DFT results

monoclinic (P21/c) ZrO2 with Ce on 6.25% of the cation sites, stress-free, one quasi-random Zr30Ce2O64 cell; HSE06 (remark: not checked against measurements); theoretical electronic band gap (counting any defect levels): 4.21 eV
orthorhombic perovskite strontium tin oxide (Pnma); DD-PBE0 on r2SCAN+rVV10 geometries; theoretical electronic band gap: 4.14 eV [observed: band gap = 4.0 eV (approximate value)]
Ti-doped antipolar orthorhombic Pbca HfO2 with 6.25% of the cation sites occupied by Ti, clamped to the polar phase's (111) plane at +2% biaxial strain, in its own lowest orientation, one quasi-random Hf30Ti2O64 cell; HSE06 on r2SCAN+rVV10 geometries (remark: not checked against measurements); theoretical electronic band gap (counting any defect levels): 4.53 eV
zinc blende Al0.67Sc0.33N with Si on 6.25% of the cation sites and compensating vacancies on 2.08% of the cation sites, stress-free, one quasi-random Al28Sc16Si3N48 cell; r²SCAN (remark: the same calculation in HSE06 missed its lab check); theoretical electronic band gap (counting any defect levels): 2.28 eV
anatase TiO2 with 2 Ti replaced by Si in a supercell of 8 formula units, one quasi-random cell, stress-free, space group C2/m; HSE06 on r2SCAN+rVV10 geometries (remark: not checked against measurements); theoretical electronic band gap: 3.49 eV
Y-substituted Pbca Hf0.5Zr0.5O2 (antipolar orthorhombic), Y/(all cations) = 6.25%, compensating O vacancy site fraction = 1.56%, clamped to the polar phase's (001) plane at +3% biaxial strain, in its own lowest orientation, one quasi-random Hf15Zr15Y2O63 cell; HSE06 on r2SCAN+rVV10 geometries (remark: not checked against measurements); theoretical electronic band gap (counting any defect levels): 5.08 eV
sphalerite-type AlN with Sc occupying 27.1% of the cation sublattice, stress-free, one quasi-random Al35Sc13N48 cell; PBEsol (remark: the same calculation in HSE06 missed its lab check); theoretical electronic band gap (counting any defect levels): 2.87 eV
charge-compensated Y/Si co-doped polar orthorhombic HfO2 (Pca2_1) with Y on 12.5% and Si on 6.25% of cation sites and vacancies on 3.12% of O sites, stress-free, one quasi-random Hf26Y4Si2O62 cell; PBEsol (remark: not checked against measurements; the polar phase is strongly distorted); theoretical electronic band gap (counting any defect levels): 3.92 eV
wurtzite AlN containing 16.7 at.% scandium relative to total cations, (0001) film at -1% biaxial strain, one quasi-random Al40Sc8N48 cell, uniform polarization reversal through the layered hexagonal structure; HSE06 on r2SCAN+rVV10 geometries; theoretical electronic band gap (at the transition state): 3.22 eV
rock-salt Al0.75Sc0.25N with 18.8% of the cations replaced by Mg and 6.25% of the N atoms removed for charge neutrality, stress-free, one quasi-random Al27Sc12Mg9N45 cell; LDA (remark: the same calculation in HSE06 missed its lab check); theoretical electronic band gap (counting any defect levels): 1.03 eV
Be-doped wurtzite GaN with 6.25% cation substitution and compensating N vacancies on 2.08% of N sites, stress-free, one quasi-random Ga45Be3N47 cell, lowest unconstrained path found for polarization reversal in 48 formula units; HSE06 on r2SCAN+rVV10 geometries; theoretical electronic band gap (at the transition state): 1.89 eV
sphalerite-type AlN with Lu occupying 50% of the cation sublattice, stress-free, one quasi-random Al24Lu24N48 cell; LDA (remark: the same calculation in HSE06 missed its lab check); theoretical electronic band gap (counting any defect levels): 2.49 eV
perovskite SrHfO3 with 1 Al for Hf and 1 Ta for Hf in 8 formula units, lowest arrangement found, stress-free, space group P-1; DD-PBE0 on r2SCAN+rVV10 geometries (remark: not checked against measurements); theoretical electronic band gap: 5.49 eV
wurtzite Ga0.75Sc0.25N containing 12.5 at.% boron relative to total cations, stress-free, one quasi-random Ga30Sc12B6N48 cell; LDA (remark: the same calculation in HSE06 missed its lab check); theoretical electronic band gap (counting any defect levels): 2.01 eV
AbA BcB-stacked MoS2 bilayer at 0° twist, at +2% biaxial strain, sites lettered from the bottom, anions in capitals; HSE06 on r2SCAN+rVV10 geometries (remark: not checked against measurements); theoretical electronic band gap: 1.22 eV
P21/c Hf0.5Zr0.5O2 with 6.25% of the cations replaced by Ge, clamped to the polar phase's (001) plane at -1% biaxial strain, in its own lowest orientation, one quasi-random Hf15Zr15Ge2O64 cell; PBEsol (remark: not checked against measurements); theoretical electronic band gap (counting any defect levels): 3.40 eV